Computed values

| Compound | System | Theory | Isotropic hyperfine parameter a for ¹⁷O [MHz] | ¹⁷O anisotropic hfi parameter (A∥ − a)/2 [MHz] | ¹⁷O nuclear quadrupole coupling e²Qq/h [MHz] | Integrated spin magnetization in the atom's Voronoi volume [electrons] |
|---|---|---|---|---|---|---|
| beta-gallium(III) oxide | substitutional tin impurity at the gallium site next to a substitutional iron impurity at the gallium site (SnGa–FeGa), charge +1, spin 5/2, on the Ga site with 6 O at a mean 2.00 Å and the Ga site with 6 O at a mean 2.00 Å, about C1 symmetry, nucleus: O with 2 Ga at 1.84 Å and 1 Fe at 1.93 Å, 1.93 Å from the atom with the most spin | DD-PBE0 on HSE06 geometries | -16.3 | -2.00 | 5.74 | 0.123 |